Q: What does CCSD(T)//ωB97X-D3(BJ) give for the gas-phase dissociation C2F2 → CF + CF (parent molecule: difluoroacetylene) (remark: not checked against measurements)?
A: The bond dissociation energy (BDE) at 0 K is 4.85 eV.

Q: What does ωB97M-V//ωB97X-D3(BJ) give for the gas-phase bond fission of PdOF yielding PdF + O (remark: not checked against measurements; unsure, as CCSD(T) disagrees)?
A: The bond dissociation energy (BDE) at 0 K is 2.51 eV.

Q: What does ωB97M-V//ωB97X-D3(BJ) give for the gas-phase dissociation NEt2 → NEt + C2H5 (parent molecule: diethylaminyl radical) (remark: not checked against measurements)?
A: The bond dissociation energy (BDE) at 0 K is 3.14 eV.

Q: What does CCSD(T)//ωB97X-D3(BJ) give for the gas-phase dissociation Te(NHMe)2 → Te(NHMe) + NHMe (remark: not checked against measurements)?
A: The bond dissociation energy (BDE) at 0 K is 2.10 eV.

Task: estimate the ωB97M-V//ωB97X-D3(BJ) result for the gas-phase dissociation SbCl2(OEt) → SbCl(OEt) + Cl (remark: not checked against measurements).
Answer: bond dissociation energy (BDE) at 0 K 3.55 eV

Q: What does ωB97M-V//ωB97X-D3(BJ) give for the gas-phase dissociation ZrF4(NMe3) → ZrF4 + NMe3 (remark: not checked against measurements)?
A: The bond dissociation energy (BDE) at 0 K is 1.17 eV.

Task: estimate the PBE0-D3(BJ)//ωB97X-D3(BJ) result for the gas-phase dissociation RhCp(CO)(NMe3) → Rh(CO)(NMe3) + Cp (remark: not checked against measurements).
Answer: bond dissociation energy (BDE) at 0 K 2.96 eV

Q: What does PBE0-D3(BJ)//ωB97X-D3(BJ) give for the gas-phase dissociation GeMe2Br → GeMeBr + CH3 (remark: not checked against measurements)?
A: The bond dissociation energy (BDE) at 0 K is 1.77 eV.

Q: What does B2GP-PLYP-D3(BJ)//ωB97X-D3(BJ) give for the gas-phase dissociation SnMe3(NHtBu) → SnMe2(NHtBu) + CH3 (remark: not checked against measurements)?
A: The bond dissociation energy (BDE) at 0 K is 2.78 eV.

Task: estimate the PBE0-D3(BJ)//ωB97X-D3(BJ) result for the gas-phase dissociation Ta(NtBu)(NEtMe)2 → Ta(NtBu)(NEtMe) + NEtMe (remark: not checked against measurements).
Answer: bond dissociation energy (BDE) at 0 K 3.91 eV

Q: What does PBE0-D3(BJ)//ωB97X-D3(BJ) give for the gas-phase dissociation GeCl2(OMe2) → GeCl2 + Me2O (remark: not checked against measurements)?
A: The bond dissociation energy (BDE) at 0 K is 0.65 eV.

Task: estimate the CCSD(T)//ωB97X-D3(BJ) result for the gas-phase dissociation AlH3(thf) → AlH2(thf) + H (thf: tetrahydrofuran) (remark: not checked against measurements).
Answer: bond dissociation energy (BDE) at 0 K 3.72 eV